Calculated properties

[PBEsol] CoCu2Al3 (C2/m): average distance between Co and its 8 nearest neighbours = 2.505 Å, average distance between Cu and its 8 nearest neighbours = 2.523 Å
[r2SCAN] V10CoNi (C2/m): average distance between Co and its 8 nearest neighbours = 2.523 Å, average distance between Ni and its 8 nearest neighbours = 2.534 Å
[r2SCAN] Co2RhNi3Zn6 (Immm): average distance between Co and its 8 nearest neighbours = 2.463 Å